Calculated properties

compound	space group	case	method	remark	result	measured
Na3OBr	Pm-3m, #221	sulfur at the bromine position (S_Br), site fraction 1/8	PET-OMat-S (machine-learned potential)	-	substitution energy E_sub 1.4 eV	-
CaO	-	(001)-oriented slab, thickness ≈ 14 Å	DFT-PBEsol	-	E_vac − E_CBM 1.0 eV	-
ScInGaN3	P3m1	-	RPBE	-	direction-averaged hole mass m_h (harmonic mean) 0.678 m₀	-
ordered Sn0.2Si0.8C	P3m1, #156	bismuth at the tin position (Bi_Sn), site fraction 1/4	SevenNet-l3i5 (machine-learned potential)	-	substitution energy E_sub 2.0 eV	-
Bi2InSbS2Te4	-	atomically thin sheet	r²SCAN+rVV10	doubtful	E_vac − E_VBM 5.5 eV	-
orthorhombic NiGe	Pnma, #62	-	DFT-PBE	doubtful: it includes the strain energy of another functional's geometry	E_f -0.3 eV per atom	-
ScRh3B	Pm-3m, #221	-	DFT-PBEsol	-	density of states N(E) averaged over approximately E_F ± 0.4 eV 0.538 states/eV per atom	-
MgZnO2	Cm	-	hybrid DFT (HSE06)	-	calculated largest spacing between adjacent energy levels near the Fermi level 3.775 eV; calculated energy gap between occupied and unoccupied states 3.775 eV	Mg0.5Zn0.5O (alloy): band gap 4.5 eV (film)